Computed values

Sn$_{3}$SbSe$_{6}$ [P2$_{1}$/m], neutral Se monovacancy by r²SCAN+rVV10 -> total magnetic moment change ΔM upon vacancy formation 0.00 μ_B
LaMgAg [P$\bar{6}$2m], neutral La monovacancy by r2SCAN meta-GGA -> total magnetic moment change ΔM upon vacancy formation 0.00 μ_B
CuAu-I ordered In$_{0.5}$Ga$_{0.5}$As [P$\bar{4}$m2], neutral In monovacancy by r²SCAN+rVV10 (remark: unsure) -> total magnetic moment change ΔM upon vacancy formation 0.00 μ_B
CsDy$_{2}$Ag$_{3}$Te$_{5}$ [Cmcm], neutral Te monovacancy by r²SCAN+rVV10 (remark: 4f moments left out) -> total magnetic moment change ΔM upon vacancy formation 0.00 μ_B